Calculated properties

Si6CGe5 in C222, neutral O interstitial, 24-atom cell, from the pure elements by DFT (PBEsol) → E_form -2.20 eV
TiRhP in P31m, Se substituting for P (next to 6 Rh and 3 Ti), 1 in 9 by DFT (PBEsol) → substitution energy 1.49 eV
rhombohedral Sb4Te2S in R-3m, rhombohedral, Va(S)^{×} center, 28-atom supercell, referenced to the pure elements by HSE06+D3(BJ) (remark: doubtful: it includes the strain energy of another functional's geometry) → E_form 2.34 eV
CaF2-type platinum dialuminide, Si(Pt) center, on 1 of 8 sublattice sites by hybrid DFT (HSE06) → density of electronic states g(E) within roughly 0.4 eV on either side of the Fermi level 0.284 states/eV per atom
Cr2Pd9Sb in P4/mmm, neutral Pd vacancy (site 2 of 4), 24-atom cell, from the pure elements by hybrid DFT (HSE06) (remark: doubtful: it includes the strain energy of another functional's geometry) → E_form 1.46 eV
rhombohedral NiSrF6 in R-3m, rhombohedral, (11-20) surface, 7.1 Å thick film by DFT (r2SCAN) → surface energy γ 0.27 J/m2
FePO4 in C2221, Al substituting for Fe, 1 in 4 by hybrid DFT (HSE06) (remark: not the ground state) → a 7.382 Å, b 7.404 Å, unit-cell edge length c 7.298 Å, mean distance between the dopant and its 4 nearest neighbours 1.736 Å, per-atom volume change ΔV/V_0 -1.732 %
monoclinic MoTaSiC3 in Cm, monoclinic by DFT (PBEsol) → cell volume per atom 12.2 A^3/atom
triclinic bismuth tantalate, Lu(Bi) center (site 2 of 2), on 1 of 4 sublattice sites by MACE-MPA-0+D3(BJ) (machine-learned potential) → substitution energy -5.90 eV
rhombohedral Ga2Pd4ScMg in R-3m, rhombohedral, (10-10) surface, 6.4 Å thick film by hybrid DFT (HSE06) (remark: doubtful: it includes the strain energy of another functional's geometry) → surface energy γ 1.36 J/m2
trigonal Cd2MgSTe2 in P3m1, trigonal by PET-MAD-S 1.6+D3(BJ) (machine-learned potential) → lowest zone-center optical phonon frequency (negative if imaginary) 29.62 cm^-1
triclinic NbSe2Cl2 in P-1, triclinic by BEEF-vdW → theoretical band-gap energy 1.11 eV
rhombohedral Al5CuNi2 in R3m, rhombohedral, (11-20) surface, 5.6 Å thick film by HSE03 (remark: doubtful) → density of electronic states g(E) within roughly 0.2 eV on either side of the Fermi level 0.370 states/eV per atom
cubic GaCuY2 in Fm-3m, cubic, (110) surface, 4.9 Å thick film by optB88-vdW → density of electronic states g(E) within roughly 0.2 eV on either side of the Fermi level 0.971 states/eV per atom
tetragonal Pd4IrMg5 in P4/mmm, tetragonal, (101) surface, 9.3 Å thick film by BEEF-vdW → density of electronic states g(E) within roughly 0.2 eV on either side of the Fermi level 0.399 states/eV per atom
monoclinic GaTi4Ge7 in C2, monoclinic, Va(Ti)^{×} center (next to 10 Ge), calculated in a cell of 48 atoms by hybrid DFT (HSE06) → density of electronic states g(E) within roughly 0.4 eV on either side of the Fermi level 0.268 states/eV per atom